At the HISS level, FeMn2Si (space group #216) (remark: not the ground state; doubtful: the cell isn't fully relaxed) shows a D(E) averaged from about 0.2 eV below to about 0.2 eV above EF of 0.439 states/eV per atom, a spin polarisation of the electronic states near the Fermi level of -55.99 % and a highest spin magnetic moment among all atomic sites of 4.312 Bohr magnetons.